Calculated properties

## gaseous (SiF3)2O, name: hexafluorodisiloxane
ωB97M-V//ωB97X-D3(BJ) results
vertical ionization potential: 14.41 eV
adiabatic ionization energy (AIE): 13.14 eV

## amorphous Ga-Zn oxide (Ga:Zn = 1:1), O atom (bonded to 2 Ga and 1 Zn; 2.51 Å from the defect) at an O vacancy (charge 0; the missing O was bonded to 2 Ga and 2 Zn; nearest metals Ga at 1.4 Å, Ga at 1.6 Å, Zn at 2.3 Å, Zn at 2.8 Å and Zn at 2.9 Å)
LAK on r²SCAN geometries results
remark: such values missed their lab check; a learned potential made the glass
¹⁷O quadrupole coupling C_Q (eQV_zz/h): 4.91 MHz

## amorphous SiO2 with 4.1 OH per nm², HfCl4 adsorbed on a full inhibitor layer of trimethoxy(phenyl)silane (bound by SiPh(OMe)3 + H* → SiC8H11O2* + CH4O; 2.1 per nm²), 1.45 nm² cell, gas at 10 Pa
transition-state theory on ωB97M-V//r²SCAN+rVV10 results
remark: not checked against measurements; one patch of a glass that a learned potential made; the slab has a lower form; with estimated vibrations
log10 of the equilibrium fractional coverage by the intact molecule at 250 °C, ignoring reactions: 0.0

## non-crystalline In–Ga–Zn oxide with [In]:[Ga]:[Zn] = 5:1:6, O atom (bonded to 2 In and 2 Zn; 3.79 Å from the defect) at interstitial H (charge -1; as a hydroxyl; nearest metals Zn at 2.4 Å, Zn at 2.5 Å, In at 2.7 Å, Zn at 2.9 Å and Zn at 3.3 Å)
DFT (r2SCAN) results
remark: such values missed their lab check; a learned potential made the glass; it may ionize in a larger cell; metals trap two of the electrons, and in HSE06 such forms are almost never as stable as charge +1
¹⁷O quadrupole coupling C_Q (eQV_zz/h): -1.49 MHz
ηQ: 0.60

## am-InGaZnO4, O atom (bonded to 2 In, 1 Ga and 1 Zn at 1.89 to 2.22 Å), quenched sample no. 7, free of defects
r²SCAN with semicore states results
remark: such values missed their lab check; a learned potential made the glass
¹⁷O quadrupole coupling C_Q (eQV_zz/h): -3.44 MHz

## BH3* → BH2* + H* on Ru(0001) precovered with 11.8 F/nm², surface cell area 1.02 nm²
harmonic transition-state theory on rev-vdW-DF2 results
remark: this method missed its lab check on clean surfaces' barriers; the barrier may be too high, as the path starts above the reactants' lowest state
log10 of the rate constant of the forward reaction in s⁻¹ at 200 °C: 2.1
log10 of the rate constant of the forward reaction in s⁻¹ at 300 °C: 4.1
log10 of the rate constant of the forward reaction in s⁻¹ at 400 °C: 5.6
common logarithm of the rate constant of the back reaction in s⁻¹ per site, at 300 °C and unit coverages: 7.5

## aqueous cleavage of the Si-O bond of Si(CH2Cl)(OH)2-OSiH3 (a cluster model of a low-k film or a silane's monolayer) by H3PO4, 1 M etchant, 3 more waters treated explicitly, associative channel
ωB97M-V/SMD//B3LYP-D4 results
remark: this method missed its lab check
reactant complex (RC) electronic energy relative to infinitely separated reactants: -49.8 kJ mol⁻¹
Eel(TS1, Si-O formation) − Eel(separated reactants): -18.9 kJ mol⁻¹
electronic energy of the intermediate adduct with respect to the isolated reactants: -21.3 kJ mol⁻¹
electronic energy of the second transition state (Si–O bond breaking with hydrogen transfer) with respect to the isolated reactants: 12.9 kJ mol⁻¹
electronic energy ΔE of the product complex referenced to the free reactants: -38.4 kJ mol⁻¹

## individual F atom on a defect-free, free-standing trigonal prismatic (1H) WS2 monolayer, TS geometry for crossing the membrane
rev-vdW-DF2 on r²SCAN+rVV10 geometries results
net spin magnetic moment μs: 1 μ_B

## gaseous ScCl2(SMe), name: dichloro(methanethiolato)scandium
binary-encounter-Bethe (BEB) theory on Hartree-Fock orbitals with an ωB97M-V threshold results
remark: not checked against measurements; Hartree-Fock's electronic state may differ from DFT's
electron-impact total ionization cross section (TICS) at 10 eV: 0.0913 Å²
electron-impact total ionization cross section (TICS) at 12 eV: 0.627 Å²
electron-impact total ionization cross section (TICS) at 15 eV: 2.56 Å²
electron-impact total ionization cross section (TICS) at 20 eV: 6.49 Å²
electron-impact total ionization cross section (TICS) at 30 eV: 11.4 Å²
electron-impact total ionization cross section (TICS) at 50 eV: 15.2 Å²

## solution reaction H2O2 + Hf(OH)3(OAl(OH)2(H2O)) → Hf(OH)3(OOH) + Al(OH)3(H2O) (solvent: water), 1 M in pure H2O, no dissociation, no explicit solvent waters
ωB97M-V/C-PCM//B3LYP-D4 results
remark: checked against only a few measurements
reaction free energy at 25 °C: 12.5 kJ mol⁻¹

## H_i in amorphous In2O3, 180-atom model no. 7, EF = E_CBM, chemical potential from ½H2
DD-PBE0 results
remark: a learned potential made the glass; not checked against measurements; corrected for the glass's own relaxation
formation energy at the most stable site in charge state +1: -1.07 eV

## lone Ca atom on a substrate-free pristine 1H-NbS2 single layer, saddle-point geometry for through-sheet diffusion
rev-vdW-DF2 results
d⊥ from the sheet mid-plane: 0.31 angstrom
net atomic charge of Ca from Bader analysis: 1.33 e
Hirshfeld spin moment of Ca: 0.00 μ_B
total spin moment M_tot: 0 μ_B
shortest calcium–sulfur distance: 2.58 angstrom
shortest calcium–niobium distance: 3.13 angstrom

## gas-phase reaction Al(CH3)3 → Al(CH2)(CH3) + CH4
r²SCAN+rVV10//PBE0-D3(BJ) results
remark: not checked against measurements
reaction enthalpy at 298 K: 260.8 kJ mol⁻¹

## gas-phase reaction SiMe3(OtBu) → SiMe3(OH) + Me2C=CH2
transition-state theory on ωB97M(2)//PBE0-D3(BJ) results
remark: not checked against measurements
base-10 logarithm of the high-pressure limiting rate constant (in s⁻¹) at 200 °C: -12.8
base-10 logarithm of the high-pressure limiting rate constant (in s⁻¹) at 300 °C: -8.2
base-10 logarithm of the high-pressure limiting rate constant (in s⁻¹) at 400 °C: -4.8

## the gas-phase dissociative electron attachment e⁻ + ZrOI2 → ZrOI + I⁻
CCSD(T)//ωB97X-D3(BJ) results
remark: not checked against measurements
thermochemical threshold at 0 K: 0.70 eV

## Al(C2H5)2Cl on Al-terminated RuAl(100)
rev-vdW-DF2 results
change in zero-point vibrational energy (ZPVE) upon adsorption: 0 eV
net QTAIM charge on the adsorbate: -0.43 e
work function change upon adsorption at one adsorbate per 1.07 nm²: 0.16 eV
highest unscaled harmonic adsorbate frequency ω_max: 2987 cm⁻¹

## gas-phase dissociation La(SMe)3 → La(SMe)2 + SMe
PBE0-D3(BJ)//ωB97X-D3(BJ) results
remark: not checked against measurements
ΔE_diss(0 K): 3.80 eV

## diamond-cubic germanium, Ni substitutional, net magnetization 1 μB (q = -1), 2 μB (q = -2)
HISS results
remark: the spin is unsure; such values missed their lab check
vertical optical emission energy, conduction band to defect, charge -1 before capture: 0.57 eV
vertical excitation energy from the defect level to the CBM, initial charge state -2: 0.74 eV
classical (Franck-Condon) emission energy for radiative hole capture at charge -2: 0.32 eV
vertical valence-band-to-defect transition energy, initial charge -1: 0.49 eV

## β-Si3N4(0001) with 5.3 HF/nm² adsorbed on a surface initially bearing 6.0 F/nm² and 6.0 NH/nm², removal of one surface atom as SiF4(g), 1.50 nm² surface cell
RPBE//r²SCAN+rVV10 results
remark: not checked against measurements; a rebuilt layer, which a real surface needn't reach; an upper bound
lowest-energy removal cost among the sites examined, any ligands taken off the surface: 2.56 eV

## pristine TiN (100) facet, C atom (bonded to 3 C and Ru; one of 2 alike) of intact adsorbed tricarbonyl(2,3-dimethylbutadiene)ruthenium, θ = 0.86 nm⁻²
PBEsol ΔSCF on r²SCAN+rVV10 geometries results
remark: not checked against measurements; a charge-transfer final state, so the main line may lie higher
core-level C 1s binding-energy shift (relative to C bonded to 3 C and Ru in gaseous Ru(dmbd)(CO)3, after adding the adsorbate-free surface's work function): -2.76 eV

## amorphous In-Ga-Zn oxide (In:Ga:Zn = 1:3:2), Ga atom (bonded to 5 O; 3.39 Å from the defect) (the higher in coupling of 2 such) at interstitial H (charge +1; as a hydroxyl; nearest metals Ga at 2.5 Å, Zn at 2.7 Å, In at 2.8 Å, Ga at 3.4 Å and Ga at 3.4 Å)
HSE06 on r²SCAN geometries results
remark: such values missed their lab check; a learned potential made the glass
⁷¹Ga NMR quadrupolar coupling parameter C_Q: 16.4 MHz

## B2 ScAl
hybrid DFT (HSE06) results
remark: not checked against measurements
ballistic conductance per unit area across the (001) plane: 0.379 ×10¹⁵ S/m²
ballistic conductance per unit area across the (110) plane: 0.387 ×10¹⁵ S/m²
ballistic conductance per unit area across the (111) plane: 0.381 ×10¹⁵ S/m²
orientation-averaged ballistic conductance per unit area: 0.383 ×10¹⁵ S/m²

## gas-phase dissociation GeMe2(SiH3)⁺ → GeMe2⁺ + SiH3
ωB97M-V//ωB97X-D3(BJ) results
remark: not checked against measurements
ΔE_diss(0 K): 3.26 eV

## non-crystalline In–Ga–Zn oxide with [In]:[Ga]:[Zn] = 3:2:1, O atom (bonded to 1 In and 2 Ga; 2.63 Å from the defect) at interstitial H (charge -1; as H on metal; nearest metals Ga at 1.6 Å, In at 2.5 Å, In at 2.7 Å, Ga at 3.2 Å and Ga at 3.3 Å)
DFT (r2SCAN) results
remark: such values missed their lab check; a learned potential made the glass; usually not the lowest form at this charge; includes a lasting rearrangement of the glass
¹⁷O quadrupole coupling C_Q (eQV_zz/h): 4.77 MHz
ηQ: 0.46

## otherwise H-terminated Si(001)-(2×1), reaction AsH2C(CH3)3(g) → AsHC(CH3)3* + H* (dissociative adsorption; AsHC(CH3)3 goes to the Si atom and H to the Ge atom) at the two atoms of one dimer (bare Si and bare Ge), 2.36 nm² surface cell
r²SCAN+rVV10 results
new As-Si bond length in the product: 2.38 angstrom
new H-Ge bond length in the product: 1.54 angstrom

## monoclinic hafnium dioxide, S replacing O, O site type: 3 × Hf at mean 2.08 Å, spin polarization 1 μB at q = +5 and 0 μB at q = +4
hybrid DFT (HSE06) results
remark: it has rearranged away from the named sites; one charge is never the lowest (negative U); the same atoms are lower as another defect; an unsure charge correction; such energies were too low in their lab check
vertical optical emission energy, conduction band to defect, charge +5 before capture: 4.04 eV

## decomposition of surface-bound Rh(cyclo-CCH2CH2CHCHCH2CH2CH) to adsorbed Rh and adsorbed cyclo-CCH2CH2CHCHCH2CH2CH on rhodium (211)
rev-vdW-DF2 results
remark: this method missed its lab check; DFT didn't follow the whole path; the saddle is mainly another motion than the bond's breaking
forward activation barrier from the adsorbed reactant: 1.51 eV

## tetragonal (P42/nmc) Hf0.5Zr0.5O2 co-doped with Al on 3.12% and Y on 3.12% of the cation sites, with compensating vacancies on 1.56% of the O sites, stress-free, Hf15Zr15AlYO63 SQS supercell, one configuration
r²SCAN+rVV10 results
effective number of nearest neighbors of Al: 4.0
mean bond length around Al: 1.811 angstrom
effective number of nearest neighbors of Hf: 6.4
mean bond length around Hf: 2.127 angstrom
effective number of nearest neighbors of Zr: 6.6
mean bond length around Zr: 2.145 angstrom

## Si(100)-(2×1), with one H on each dimer atom, after replacing 6.8 H per nm² by I, removal of one surface atom as SiI2(g), 1.18 nm² cell
HSE06//r²SCAN+rVV10 results
remark: not checked against measurements; an upper bound
lowest-energy removal cost among the sites examined, any ligands taken off the surface: 4.44 eV

## clean CoSi2(111) surface with Si–Co–Si trilayer termination, surface Si atom (bonded to 3 Co and 3 Si, and to N of the adsorbate; level with the adsorbate-free surface's top heavy atom) beside intact adsorbed HNEt2, θ = 0.91 nm⁻²
r²SCAN on r²SCAN+rVV10 geometries results
Bader charge on Si in the ground state: 0.88 e
Bader charge on Si in the core-hole state, including the charge of the hole: 0.02 e

## Ti-site co-substituted SrTiO3 perovskite (1 In + 1 Ta, 4-f.u. cell), lowest-energy configuration found, zero stress, space group P1, pseudocubic axes a ≤ b ≤ c, single-domain response at 0 K and constant strain
r²SCAN+rVV10 with PBEsol's Born charges and ε∞ results
remark: this method missed its lab check; the cell is polar, so this may be a frozen ferroelectric's response; omits the quantum motion that keeps real SrTiO3 non-polar
minimum principal static relative permittivity: 50.4
intermediate principal value of the static permittivity tensor: 72.9
static relative permittivity εr (maximum principal value): 79.7

## the reaction SiHF3* → SiHF2* + F* on Ni/Si-terminated NiSi(111)
rev-vdW-DF2 results
F–Si distance in the transition state, breaking bond: 1.76 angstrom
magnitude of the TS imaginary frequency with the slab atoms held fixed: 187 cm⁻¹
q_ads(TS), net Bader charge: -0.33 e
ZPE correction to the forward barrier: -0.05 eV